Simulation summary

LaMgCu (No. 189) by r²SCAN => energy of formation -0.16 eV per atom
Sc2HfRu2 (Cmmm) by r²SCAN => energy of formation -0.58 eV per atom
NbPd6Bi (No. 123) by r²SCAN => energy of formation -0.31 eV per atom
V2Pd9Pt (No. 123) by r²SCAN => energy of formation -0.21 eV per atom